Calculated properties

| Compound | Theory | Remark | Result |
|---|---|---|---|
| Cmc2₁ Sr₂Nb₂O₇(010) deposited on F4̄3m BeTe(110) | r2SCAN+rVV10 | - | work of separation 1.04 J/m²; shortest interatomic distance across the interface 1.61 Å; interface dipole Δ -1.67 eV |
| Im-3m Nb(110) on P-3m1 Nd2O3(0001) | r2SCAN+rVV10 | this method failed a lab check: work of separation | work of separation 1.76 J/m² |
| Fm3̄m AgCl(110) with a Pna2₁ MgGeN₂(010) overlayer | r2SCAN+rVV10 with HSE06 band edges | - | VBM of the film relative to the substrate -0.214 eV; CBM of the film relative to the substrate 1.59 eV |
| P6₃mc CdSe(0001)A deposited on P6₃/mmc MoSe₂(0001) | r2SCAN+rVV10 | - | work of separation 0.324 J/m²; shortest interatomic distance across the interface 3.32 Å; interface dipole Δ 0.259 eV |
| Fm3̄m Co₂MnGe(100)/P4/nmm PrOCl(001) interface | r2SCAN+rVV10 with HSE06 band edges | this method failed a lab check: a barrier's change between two metals on one substrate; 4f levels left out | E_c − E_F at the interface 1.81 eV; E_F − E_v at the interface 4.09 eV |
| F4̄3m ZnSe(110) deposited on Fm3̄m BaO(100), lattice match 2 | r2SCAN+rVV10 | - | work of separation 0.619 J/m²; shortest interatomic distance across the interface 1.91 Å; interface dipole Δ 2.78 eV |
| R-3m RbPrSe2(0001) on P63/mmc BN(0001) | r2SCAN+rVV10 with HSE06 band edges | 4f levels left out | VBM of the film relative to the substrate 4.36 eV; CBM of the film relative to the substrate 1.35 eV |
| Pm3̄m ScRh₃(110) deposited on Fm3̄m KF(100), lattice match 2 | r2SCAN+rVV10 | this method failed a lab check: work of separation | work of separation 0.812 J/m² |